DFT results

GaZr₄Hf [P4/mmm, #123] / HISS+SOC / theoretical band gap 0.0 eV
SnNi [P6₃/mmc, #194] / SOGGA (remark: without LO-TO splitting) / top zone-centre optical mode 268 cm⁻¹
Rh₄TiIn₃ [P4/mmm, #123] / PET-OMAD-S (machine-learned potential) / formation energy from the elements -0.6 eV per atom
GaLiSeS [I2₁2₁2₁, #24], -0.75% isotropic strain within the (001) plane / DFT (r2SCAN) / perpendicular strain ε⊥ along the (001) normal 0.909 %
AgRbSi₂ [P4/mmm, #123] / AM05 / c44 -0.48 GPa
Ba₂GeTe₄ [P2₁/m, #11] / DFT (r2SCAN) / V/N 39 Å3/atom
AuSr₂P [R3m, #160] / DFT (PBEsol) / bulk modulus B0 34 GPa
SnIrTe [P2₁/c, #14], -4.5% isotropic strain within the (001) plane / HISS+SOC / V/N 21 Å3/atom
MgCdZn4Se2Te4 [C222] / DFT (LDA) / formation energy from the elements -0.4 eV per atom
wurtzite MgSe / PET-OMat-S (machine-learned potential) / lattice thermal conductivity (κxx + κyy + κzz)/3 at 300 K 19.05 W/m-K / lattice thermal conductivity perpendicular to the c axis at 300 K 17.99 W/m-K / lattice contribution to the c-axis thermal conductivity at 300 K 21.16 W/m-K / isotopically pure lattice thermal conductivity κ_pure at 300 K, averaged over x, y and z 20.49 W/m-K
PbAuNi₂ [P4/mmm, #123] / DFT (PBEsol) / density of states within about 0.2 eV of the Fermi energy 0.520 states/eV per atom / average vF 4.158 10⁵ m/s / Voigt–Reuss–Hill shear modulus 40.54 GPa / aggregate Young's modulus Y (VRH) 111.7 GPa / c11 230.4 GPa / c12 88.24 GPa
NbPtAl [F-43m] / PBEsol+DMFT / theoretical band gap 0.0 eV